DFT results

At the DFT-PBEsol level, the lanthanum cobalt carbide LaCo2C2 (space group I4/mmm) shows a density of states N(E) averaged over approximately EF ± 0.2 eV of 0.488 states/eV per atom.

At the DFT-PBEsol level, θ-Al2Cu (space group I4/mcm) (+3% (001) biaxial strain) (remark: doubtful: the k-mesh, or the interpolation on it, may be too coarse) shows a density of states N(E) averaged over approximately EF ± 0.2 eV of 0.323 states/eV per atom.

At the DFT (LDA) level, Hg4 S2 Se1 Te1 (space group Pmmm) (remark: doubtful) shows a density of states N(E) averaged over approximately EF ± 0.2 eV of 0.432 states/eV per atom.

According to LAK, As1 Ga2 In1 Sb2 (space group P3m1) has a density of states N(E) averaged over approximately EF ± 0.2 eV of 0.044 states/eV per atom.

According to DFT (LDA), the zirconium tantalum carbide Zr4TaC5 (space group I4/mmm) has a density of states N(E) averaged over approximately EF ± 0.2 eV of 0.206 states/eV per atom.

At the DFT-PBEsol level, Mo (relaxed from bcc) shows a density of states N(E) averaged over approximately EF ± 0.2 eV of 0.624 states/eV per atom and a ⟨vF⟩ of 7.882 10⁵ m/s.

At the PW91 level, CoCu intermetallic (space group P-6m2) shows a density of states N(E) averaged over approximately EF ± 0.2 eV of 0.966 states/eV per atom, a ⟨vF⟩ of 3.306 10⁵ m/s, a spin polarisation near the Fermi level of -65.16 % and a largest on-site spin moment of 1.687 μ_B.

According to AM05, Ge1 Si3 V2 (space group Amm2) has a density of states N(E) averaged over approximately EF ± 0.2 eV of 0.412 states/eV per atom.

According to RPBE, the tin selenide SnSe (space group P63/mmc) has a density of states N(E) averaged over approximately EF ± 0.2 eV of 0.173 states/eV per atom and a ⟨vF⟩ of 6.012 10⁵ m/s.

At the PBE+D3(BJ) level, a 2D form of indium telluride In2Te3 shows a density of states N(E) averaged over approximately EF ± 0.2 eV of 0.400 states/eV per atom.

At the DFT-PBE level, Ge1 Pt2 Si1 (space group P21) shows a density of states N(E) averaged over approximately EF ± 0.2 eV of 0.315 states/eV per atom.

At the rev-vdW-DF2 level, NiAs-type PtBi (space group P63/mmc) (at 3 gigapascals) shows a density of states N(E) averaged over approximately EF ± 0.2 eV of 0.472 states/eV per atom and a ⟨vF⟩ of 8.830 10⁵ m/s.